Calculated properties

Within r2SCAN meta-GGA, an O atom (bonded to 3 Ga at 1.85 to 1.98 Å) in amorphous In-Ga oxide (In:Ga = 1:5) (defect-free, quenched sample 5) (remark: such values missed their lab check; a learned potential made the glass) is found to have a ¹⁷O quadrupole coupling constant (C_Q) of 5.57 MHz and a η_Q of 0.13.
Within r2SCAN meta-GGA, an O atom (bonded to 1 Ga and 2 Zn; 3.11 Å from the defect) at interstitial H (charge -1; as a hydroxyl; nearest metals Ga at 2.3 Å, Ga at 2.4 Å, Ga at 2.6 Å, Ga at 2.7 Å and Zn at 3.1 Å) in amorphous Ga-Zn-O with Ga:Zn = 5:1 (remark: such values missed their lab check; a learned potential made the glass; metals trap two of the electrons) is found to have a ¹⁷O quadrupole coupling constant (C_Q) of 5.02 MHz and a η_Q of 0.61.